Within LAK on r2SCAN geometries, a Ga atom (bonded to 4 O; 2.79 Å from the defect) at interstitial H (charge -1; as a hydroxyl; nearest metals Ga at 2.4 Å, Ga at 2.5 Å, Zn at 2.5 Å, Ga at 2.8 Å and In at 2.8 Å) in amorphous InGaZnO4 quenched at 3 K/ps (remark: such values missed their lab check; a learned potential made the glass; the structure isn't a minimum in HSE06; metals trap two of the electrons, and in HSE06 such forms are almost never as stable as charge +1; includes a lasting rearrangement of the glass) is found to have a C_Q(⁷¹Ga) of -18.8 MHz.